BiSbSe3 (Pmn2_1), atomically thin sheet, 1 layer thick; r2SCAN+D3(BJ) (remark: doubtful); hole conductivity effective mass (directional harmonic mean): 0.589 m0
Fr2Cs2CuBr3 (Cmmm); DFT (PBEsol); hole conductivity effective mass (directional harmonic mean): 1.500 m0; Hill shear modulus: 5.03 GPa; polycrystalline Young's modulus (Hill): 13.07 GPa; maximum phonon frequency at Γ (simulation cell): 81.52 cm^-1; energy of mixing ΔE_mix (reference states: Fr4CuBr3 and Cs4CuBr3, both in space group Cmmm): -0.741 meV per atom; Voigt-Reuss-Hill Poisson ratio ν_VRH: 0.299
ZrTiSnS6 (P1); rev-vdW-DF2; hole conductivity effective mass (directional harmonic mean): 0.931 m0
La3LuAl4O12 (Im-3m); HISS; hole conductivity effective mass (directional harmonic mean): 0.807 m0
CsNaMgO2 (C2/c); r2SCAN+rVV10 (remark: doubtful); hole conductivity effective mass (directional harmonic mean): 3.532 m0
FrPbBi (Imm2); MS1 (remark: doubtful); hole conductivity effective mass (directional harmonic mean): 0.602 m0
In2NbVO8 (I-4); BEEF-vdW; hole conductivity effective mass (directional harmonic mean): 2.214 m0; maximum phonon frequency at Γ (simulation cell): 774.0 cm^-1
SrCaMgP2 (Cmc2_1); r2SCAN meta-GGA; hole conductivity effective mass (directional harmonic mean): 0.515 m0; Hill shear modulus: 33.50 GPa; polycrystalline Young's modulus (Hill): 81.87 GPa; Voigt-Reuss-Hill Poisson ratio ν_VRH: 0.222; polycrystalline longitudinal sound velocity: 5.736 km/s; transverse acoustic velocity vT in polycrystalline form: 3.429 km/s